DFT results

Within HSE06, UO2(OH)2 (uranyl dihydroxide) (space group Pbca) is found to have a computed band gap of 4.73 eV.
Within r2SCAN+rVV10, Ge1 K2 S2 Te1 (space group C2/m) is found to have a V/N of 30.6 Å³ per atom.
NaNbSeS (space group P-6m2) was studied in HSE06, where its formation energy equals -1.26 eV atom⁻¹.
KSc2W6Si6N18 (space group C2/m) was studied in r2SCAN, where its V/N equals 12.4 Å³ per atom.